With r²SCAN for the defects, against the other code's G0W0 band edges, we obtain for CaRaO$_2$ (space group Pnma) a p-type pinning level above the G0W0 valence band edge of 0.77 eV and an n-type doping limit below the G0W0 CBM of -0.07 eV. Calculations on Sn$_3$In$_4$O$_{12}$ (space group P$\bar{1}$) with r²SCAN for the defects, against the other code's G0W0 band edges yield a p-type pinning level above the G0W0 valence band edge of 2.59 eV and an n-type doping limit below the G0W0 CBM of -0.77 eV.